* Pd2Pt2Br7Cl, sheet: r²SCAN+D3(BJ)-ATM+SOC (remark: doubtful: it includes the strain energy of another functional's geometry) alloy formation energy referenced to the corresponding PdPtCl4 and PdPtBr4 sheets 2.039 meV per atom